Simulation summary

With DFT-r2SCAN, we obtain for monoclinic ZnGeF₄ [P2₁, No. 4] an enthalpy of formation of -2.37 eV per atom.